With GGA-PBEsol, we obtain for PtPdSi (F-43m) (-1.5% biaxial strain in the (001) plane) (remark: doubtful) an E_strain of -0.040 meV per atom. Calculations on tetragonal lead hafnium titanium oxide Pb2HfTiO6 (P4mm) (-2% equibiaxial strain in (001)) with PET-OMat-S (machine-learned potential) yield a volume per atom of 14 Å3/atom. Calculations on rhombohedral Cd5Mg3S7Se (R3m) with GGA-PBE yield a hole effective mass m_h* harmonically averaged over directions of 0.496 m_0. Calculations on In2GaAlO6 (Cm) with GGA-PBEsol yield a formation energy of -2.0 eV/atom.